Task: estimate the LAK on r2SCAN geometries result for cubic BN (F-43m) with Sn on 6.25% of the B sites (5.3×10²¹ cm⁻³) (periodic array of neutral dopants, at the undoped r2SCAN lattice, no spin-orbit coupling) (remark: not checked against measurements; the Fermi level is uncertain).
Answer: Fermi energy E<sub>F</sub> above the conduction-band minimum (CBM) 0.953 eV

Q: What does DFT (r2SCAN) give for ZnTe (F-43m) with 6.25% of the Zn atoms replaced by Al (1.1×10²¹ cm⁻³) (periodic array of neutral dopants, at the undoped r2SCAN+rVV10 lattice, no spin-orbit coupling) (remark: not checked against measurements; the sampled k-points may miss some valleys)?
A: The Fermi energy E<sub>F</sub> above the conduction-band minimum (CBM) is 0.649 eV.